According to HSE06, In_La^0 (next to 3 Ge and 4 In) in Ge1 In1 La2 (space group Amm2) (28-atom cell) has a DOS within ~0.4 eV of EF of 0.609 states/eV per atom.
At the optB88-vdW level, As_P in Co1 P1 Ta4 (space group P4/mcc) (1 in 4) shows a DOS within ~0.4 eV of EF of 0.715 states/eV per atom.
At the PBEsol level, Mn_Fe in Fe1 Ir5 (space group P4/mmm) (1 in 8) shows a DOS within ~0.4 eV of EF of 0.988 states/eV per atom, a net magnetic moment of the simulation cell (spin only) of 0.042 μ_B and a maximum local spin moment of 2.253 μ_B.
At the HSE06 level, V_W^0 (site 2 of 3) in C6 Mo1 Si2 W3 (space group P3m1) (48-atom cell) shows a DOS within ~0.4 eV of EF of 0.307 states/eV per atom.